First-principles data

[r2SCAN on r2SCAN+rVV10 geometries] OH-terminated α-cristobalite SiO2(101) bearing 4.9 single Si–OH groups per square nanometer, C atom (in a molecule with no bond to the surface; bonded to H, O and C) of intact adsorbed MeCHO, coverage 0.61 per nm² (remark: at best metastable, as a reacted form is lower; less sure, as electrons probably drifted into a level that the hole pulls down): Bader charge of C (with the core hole, counting its charge) = 0.00 e, adsorbate's gain of Bader electrons with the core hole (which overstates the charge transfer) = 0.21